Simulation summary

1. H2O adsorbed on amorphous SiO2 with 4.1 F per nm², coverage 0.69 per nm², intact: HSE06-D3//r²SCAN+rVV10 (remark: not checked against measurements; one small patch, and a learned potential made the glass; the surface is metastable, as it has a lower form) adsorption energy (negative if bound) -0.33 eV